First-principles data

| crystal | symmetry | case | functional | remark | result |
|---|---|---|---|---|---|
| ZrAuAl2 | Cmcm | (100) surface, 10.2 Å film | PBEsol | - | specific surface energy 1.8 J/m² |
| BaMgSr2 | C2/m | substitutional Cd on the Mg site (Cd(Mg)), 1-in-8 replacement | SCAN+rVV10 | - | DOS within ~0.4 eV of EF 1.075 states/eV per atom |
| As2Ga3In3Sb4 | Cm | neutral In on the Sb site (In(Sb)) (next to 4 In), 36-atom supercell, elemental reference states | r2SCAN+D4 | doubtful: it includes the strain energy of another functional's geometry | energy of formation 1.4 eV |
| H2HfSe | R-3m | neutral H-site vacancy (V(H)) (10-fold site), 32-atom supercell | rVV10 | - | calculated energy separation between the highest filled and lowest empty states 0.000 eV |